Simulation summary

1. Cu4O3 (I41/amd), Br substituting for O (site 1 of 2), 1 in 12: GGA-PBEsol (remark: doubtful: it relaxed to a cell whose proportions differ from the given one's by over 8%) electronic density of states near the Fermi level (within about 0.4 eV) 0.485 states/eV per atom, spin polarization P close to the Fermi level -2.49 %, cell spin magnetic moment 0.890 μB, maximum atom-resolved spin moment 0.267 μB
2. MgMn2F6 (R-3): MACE-MPA-0 (machine-learned potential) elastic modulus C44 19.56 GPa, ν (Hill average) 0.298, longitudinal acoustic velocity (polycrystalline average) 5.062 km/s, polycrystalline shear wave velocity 2.715 km/s, Debye characteristic temperature from elastic data 352.4 K
3. TaNbWMo (P4mm, No. 99): TM electronic density of states near the Fermi level (within about 0.2 eV) 0.678 states/eV per atom, average vF 6.617 10⁵ m/s
4. CoIrF6 (R-3): HISS maximum atom-resolved spin moment 2.731 μB